Calculations on Si2GeSn (space group Pmm2) with DFT (LDA) yield a volume of 23.4 Å³ per atom.

Calculations on a nanosheet of As4P3Br3 (+1.2% uniaxial strain along a shortest lattice vector) with DFT-PBE yield a lattice constant a of 3.693 Å, a lattice constant b of 24.68 Å, a mean distance to the nearest neighbour of 2.507 Å, a height between the outermost atoms of 4.275 Å, a shortest distance from Br to its first shell of neighbours of 2.668 Å and a longest distance from Br to its first shell of neighbours of 2.830 Å.

With PBE+U, we obtain for Mn2CoSn3O9 (space group C2/c) a lattice constant a of 5.600 Å, a lattice constant b of 10.92 Å, a lattice constant c of 13.21 Å and a β of the conventional cell of 97.70 °.

With MACE-MPA-0 (machine-learned potential), we obtain for NbSi7C8 (space group P3m1) a formation energy of -0.19 eV per atom.